Simulation summary

* Fe6PtNi5 in Cmmm, neutral V_Fe defect (next to 4 Fe, 6 Ni and 2 Pt), 36 atoms/cell: DFT-r2SCAN electronic density of states near the Fermi level (within about 0.4 eV) 0.627 states/eV per atom, spin polarisation of the electronic states near the Fermi level -55.64 %, net spin magnetisation per cell 61.08 μ_B, highest spin moment of any atom 3.143 μ_B
* Ru4Ni in Immm: MACE-MPA-0 (machine-learned potential) atomic volume 13.5 A^3/atom
* Y4ScSb5 in I4/m, (100) slab, 4.8 Å thick: DFT-HSE06 (remark: doubtful: it includes the strain energy of another functional's geometry) surface energy γ 0.83 J m⁻²
* Cu14ZnGe in Amm2: DFT-PBEsol electronic density of states near the Fermi level (within about 0.4 eV) 0.310 states/eV per atom
* Ba8Ca in I4/mmm, (001) slab, 9.4 Å thick: r2SCAN+SOC (remark: doubtful: it includes the strain energy of another functional's geometry) surface energy γ 0.33 J m⁻²
* rock-salt NaCl in Fm-3m, (001) slab, 14.0 Å thick: DFT-r2SCAN IP 7.04 eV; vs experimental value: NaCl (Fm-3m): ionisation energy = 9 eV
* K9Ba9Sb8Te in R3m, near configuration: DFT-HSE06 (remark: doubtful: it includes the strain energy of another functional's geometry) binding energy Eb of the defect pair (negative for attraction) 0.050 eV
* Sc6AgTe2 in P-62m, neutral Ag_Sc defect (4-fold site), 27 atoms/cell: DFT-PBEsol electronic density of states near the Fermi level (within about 0.4 eV) 1.029 states/eV per atom
* Al5In2GaSb4As4 in P1: HISS+SOC electron band mass 0.30 m₀
* Au5CuSn6 in P-31m, (10-10) slab, 6.4 Å thick: DFT (LDA) electronic density of states near the Fermi level (within about 0.2 eV) 0.611 states/eV per atom
* NaPoSe2 in I41/amd, (001) slab, 11.9 Å thick: DFT-HSE06 (remark: doubtful) electron work function 4.41 eV
* MgZn7O8 in I-4m2: DD-r2SCANH calculated largest spacing between adjacent energy levels near the Fermi level 3.145 eV, calculated gap between the highest occupied and lowest unoccupied levels 3.145 eV